First-principles data

Within AM05, LaCo2GeSi (I4mm, no. 107) is found to have an energy of formation of -0.71 eV/atom. HgZnSSe (R3m, no. 160) (-0.5% biaxial strain parallel to (0001)) was studied in optPBE-vdW, where its energy relative to the unstrained cell equals 0.388 meV/atom and its mean in-plane stress, positive in tension equals -0.417 GPa.